DFT results

## wurtzite GaN [P6_3mc, No. 186], interstitial Ti atom (Ti_i), charge +2, spin 1, about C3v symmetry, nucleus: Ga with 4 N at 1.94 to 1.97 Å, 4.08 Å from the atom with the most spin, mean of 3 alike
PBEsol on HSE06 geometries results
remark: the isotropic part lacks core polarization
Fermi contact term for ⁶⁹Ga: -5.08 MHz
axial hyperfine coupling constant b of ⁶⁹Ga (with A∥ = a + 2b): -0.46 MHz

## N_O defect in a-In-Ga-Zn-O with a cation ratio of In:Ga:Zn = 2:1:2, threefold O site in the pristine host, with Zn at 1.97 Å and In at 2.04 and 2.09 Å
HSE06 (relaxed in HSE06) results
remark: a learned potential made the glass; not checked against measurements, and a related check on crystals missed; the RPA puts such levels lower in energy; one site in one model
transition level ε(+/−) measured down from the CBM: 0.45 eV